{"compound": "Si2CS2", "space_group": "I-4m2, tetragonal", "system": "temperature: 300", "method": "r2SCAN+rVV10", "κL (avg., isotopically pure, 300 K, r2SCAN-BTE) [W/(m K)]": 105.39, "relative weight of four-phonon processes in the scattering of heat-conducting phonons at 300 K (r2SCAN Boltzmann transport) [%]": 4.7, "phonon mean free path at which the normalized cumulative κL reaches 0.5 (BTE with r2SCAN, T = 300 K) [nm]": 162.8}
{"compound": "Ti2B2N", "space_group": "R-3m, rhombohedral", "system": "spin-orbit: if heavy", "method": "r²SCAN", "phonon-limited resistivity at 300 K along the most conductive direction (r2SCAN, with any spin-orbit correction) [μΩ-cm]": 13.12, "r2SCAN electrical resistivity anisotropy ratio (max/min, including any SOC correction)": 1.53, "electrical resistivity due to phonon scattering at 77 K in the Ziman approximation, using r2SCAN with any correction for spin-orbit interaction [μΩ-cm]": 0.87, "d ln ρe-ph/dT at T = 300 K (r2SCAN, SOC-corrected where applicable) [% per K]": 0.474, "Drude relaxation time at 300 K (r2SCAN, with any spin-orbit correction) [fs]": 8.6, "bare plasma frequency from the r2SCAN functional, after any correction for spin-orbit effects [eV]": 5.76}
{"compound": "SnGeO3", "space_group": "R-3, rhombohedral", "system": "temperature: 300, carriers: holes, doping: 19", "method": "strained cells' stresses (r2SCAN+rVV10)", "input longitudinal modulus for the AMSET calculation [GPa]": 93}
{"compound": "Fe2SrO4", "space_group": "P2_1, monoclinic", "method": "r2SCAN, quasi-harmonic to first order", "direction-averaged linear expansion coefficient αL(300 K) computed with the r2SCAN functional [×10⁻⁶ K⁻¹]": 10.4, "linear thermal expansivity α averaged from 300 K to 1000 K using the r2SCAN meta-GGA [×10⁻⁶ K⁻¹]": 11.6, "r2SCAN-calculated mean Grüneisen constant at 300 K": 0.83, "constant-volume thermal pressure coefficient at 300 K from the r2SCAN functional [MPa/K]": 1.84}
{"compound": "CaBaPCl(0001)", "space_group": "R3m, rhombohedral", "method": "r²SCAN", "remark": "may be polar", "surface energy γ [J m-2]": 0.73}
{"compound": "Dy3BeZrS7", "space_group": "P63", "method": "r2SCAN+rVV10", "remark": "4f moments left out", "magnetic moment [Bohr magnetons per atom]": 0.00}
{"compound": "Zr2LiON2", "space_group": "I4/mmm, tetragonal", "method": "GGA-PBEsol", "electron-phonon resistivity at 300 K [μΩ-cm]": 25.0}
{"compound": "Cu9Al3Ge", "space_group": "P-43m", "method": "r²SCAN", "average interband ε2 from 800 to 2500 nm": 64.3, "⟨σ_abs⟩/V over the 700–1350 nm band for a small sphere in H₂O [μm² per μm³]": 3.0, "⟨σ_abs⟩/V over the 400–700 nm band for a small sphere in H₂O [μm² per μm³]": 14.0}
{"compound": "CdMg2Cl6", "space_group": "C2/m, monoclinic", "system": "temperature: 300", "method": "r2SCAN+rVV10", "lattice thermal conductivity along [001] at 300 K obtained by solving the BTE with r2SCAN force constants [W/(m K)]": 1.14}
{"compound": "CdZnInOF5", "space_group": "Cmm2", "method": "r2SCAN+rVV10", "average volume per atom [Å³ per atom]": 13.3}
{"compound": "Cu3NaS3", "space_group": "P6_3/mmc, hexagonal", "system": "non-spin-polarized", "method": "r2SCAN+rVV10", "D_calc [g/cm^3]": 4.31, "cohesive energy [eV per atom]": 3.74, "DOS at EF [per eV per atom]": 0.694}
{"compound": "Ga2HgSe2(0001)", "space_group": "P6_3/mmc, hexagonal", "method": "r2SCAN+rVV10", "surface energy γ [J m-2]": 0.13}
{"compound": "NaSbO2 (sodium antimonite)", "space_group": "C2/c, monoclinic", "method": "HSE06 with spin-orbit coupling where it matters, averaged at 300 K, over all directions", "avg. mh* at the HSE06 level [m_e]": 1.19}
{"compound": "K3LiMg2Ge2O8", "space_group": "Pca21", "system": "temperature: 300", "method": "Boltzmann equation in PET-MAD, on a structure that the potential relaxed and DFT didn't", "wave-like tunneling fraction of κL at 300 K from the Boltzmann transport equation with a machine learning potential [%]": 46.00, "four-phonon scattering fraction for heat-carrying phonons at 300 K (BTE, MLIP) [%]": 14.0, "κ-weighted median phonon MFP (MLIP, BTE, 300 K) [nm]": 12.1, "a-axis lattice thermal conductivity at 300 K (BTE, machine-learned potential) [W/(m K)]": 1.24, "lattice thermal conductivity along the b axis at 300 K from the Boltzmann transport equation with a machine-learning potential [W/(m K)]": 1.19, "κL along c at 300 K (MLIP-BTE) [W/(m K)]": 1.75}
{"compound": "NdHf3S6", "space_group": "I41/amd", "system": "(110) surface", "method": "r2SCAN+rVV10", "surface energy γ [J m-2]": 0.70}
{"compound": "NiTa2O6 (nickel tantalate)", "space_group": "P321, trigonal", "method": "r2SCAN+U", "min. optical phonon freq. (Γ point) [cm^-1]": 37}
{"compound": "GaMgAgSe3", "space_group": "Cm, monoclinic", "method": "r2SCAN+rVV10", "average volume per atom [Å³ per atom]": 25.1}
{"compound": "rhombohedral germanium monoselenide", "system": "temperature: 600, bands: hse06, carriers: holes, doping: 19", "method": "AMSET without the carriers' screening of phonons (r2SCAN's bands fitted to HSE06's, with spin-orbit coupling)", "intrinsic hole–polar-phonon scattering rate at 600 K [per ps]": 56.2, "Seebeck coefficient calculated with AMSET at 600 K and a hole concentration of 10¹⁹ cm⁻³ [μV/K]": 405}
{"compound": "BeMgSe2(110)", "space_group": "I-42d, tetragonal", "method": "r²SCAN", "surface energy γ [J m-2]": 0.51}
{"compound": "CaTm5MgS8", "space_group": "Immm", "method": "r²SCAN", "D_calc [g/cm^3]": 6.07, "E_hull (compound itself excluded from the hull) [meV/atom]": 19, "DOS at EF [per eV per atom]": 0.21}
{"compound": "MnBiGeO5", "space_group": "Pbam, orthorhombic", "method": "r2SCAN+U", "maximum magnetic moment on an individual atom [μ_B]": 3.31, "magnetization [T]": 0.00, "energy by which FM order is favored over the best competing order [meV per magnetic atom]": -49.3}
{"compound": "Bi3La19Ba5S29", "space_group": "P1, triclinic", "method": "r²SCAN", "formation energy per atom [eV per atom]": -2.33}
{"compound": "IrBa2B", "space_group": "Cmcm, orthorhombic", "system": "start: r²SCAN", "method": "G₀W₀@r2SCAN", "τe at 2 eV (G₀W₀) [fs]": 2.4, "electron IMFP at 2 eV (G0W0) [nm]": 0.8, "G0W0 hole lifetime at 2 eV [fs]": 6.0, "hot-hole inelastic mean free path λh at 2 eV from one-shot GW [nm]": 1.0, "electron IMFP at 5 eV (G0W0) [nm]": 0.3}
{"compound": "Al4HfC4", "space_group": "P-3m1, trigonal", "method": "r²SCAN", "formation energy per atom [eV per atom]": -0.41}